First-principles data

SiI₃OC(CH₃)(CHC(CH₃)(O))(a) fragmentation to acac(a) + SiI₃(a) on (110)-oriented CsCl-type RuSi with Ru and Si in the terminating layer, acac: acetylacetonate / optB88-vdW//rev-vdW-DF2 (remark: the same calculation in rev-vdW-DF2 missed its lab check; it probably has a faster way to split; only an estimate, as no saddle converged) / energy of the transition state relative to the gas-phase reactant -1.06 eV
gaseous ZrCl / PBE0-D3(BJ) (remark: spin-orbit coupling is treated only roughly; a ground state's spin is unsure) / Zr-Cl distance (centre to ligand) 2.345 Å / intrinsic atomic orbital charge on the central Zr 0.41 e / Bader charge on the central Zr 0.69 e
clean Ru(0001), surface Ru atom (bonded to 9 Ru, and to 2 C of the adsorbate; 0.2 Å above the adsorbate-free surface's top heavy atom) beside intact adsorbed 1,3-dimethylimidazol-2-ylidene, 0.99 nm⁻² coverage / r2SCAN on r2SCAN+rVV10 geometries / Bader charge of Ru (ground state) 0.05 e / Bader charge of Ru (with the core hole, counting its charge) -0.23 e
defective TiO₂ (structure type α-PbO₂) with 1 O missing and 2 Ti substituted by Bi in 8 f.u., most stable arrangement identified, P1 cell fully relaxed at 0 GPa / r2SCAN+rVV10 (remark: not checked against measurements; the α-PbO2-type cell is probably only metastable; the α-PbO2-type cell is partly reconstructed; the α-PbO2-type cell's phonons weren't tested) / shortest lattice constant 4.743 Å / middle lattice constant 5.157 Å / longest lattice constant 5.546 Å / volume per formula unit 33.85 Å³ / largest displacement from an ideal site 0.84 Å
Si (silicon) [Fd3̄m], indium replacing silicon at the Shockley partial of 90° character, Burgers vector 1/6⟨112⟩, line along ⟨110⟩, glide plane (111), core structure: glide set, with the single-period reconstruction, one defect per 15.4 Å of line / r²SCAN / distance from In to its nearest atom (in the bulk, charge -1) 2.51 Å / Löwdin charge of In (in the bulk, charge -1) -0.07 e
ZnInGaO4 [R3m], Sb on In's site, ordered model, charge +2, no free-carrier scattering, 1e20 defects/cm³, averaged over directions / PBEsol (partly with r2SCAN force constants) + T-matrix and Boltzmann transport (remark: the same calculation in r2SCAN missed its lab check on dopants that give free carriers; the defect's scattering is probably a little low; the real, disordered material conducts heat much less well) / lattice thermal conductivity at 300 K (with only the defect's force-constant change) 21.1 W/(m K)
stack of HfO₂ (monoclinic, (010) orientation) between TiN(001) electrodes with its oxygen content raised by 7.5 atoms/nm², O atom (bonded to 3 Hf at 2.00 to 2.12 Å; 4.4 Å into the monoclinic HfO2(010) from the electrode's outer plane) in a stack / r2SCAN ΔSCF (remark: atoms' shifts narrowly missed their lab check; one small model of the interface; the shift's zero is unsure by a few tenths of an eV) / core-level O 1s binding-energy shift (relative to the mean line 3 to 5.5 Å from the metal in the monoclinic HfO2(010)) -0.28 eV
AlN(0001) with three NH₂ and one NH₃ per four surface Al atoms, reaction N-H* + HfCp2Cl2 → N-Hf(C5H5)2Cl* + HCl (HfCp2Cl2 = dichlorobis(cyclopentadienyl)hafnium), surface cell area 1.00 nm² / rev-vdW-DF2//r2SCAN+rVV10 (remark: not checked against measurements; crowded by its periodic images; the polar slab has an unscreened field) / reaction energy (from the separated reactants to the separated products) 1.59 eV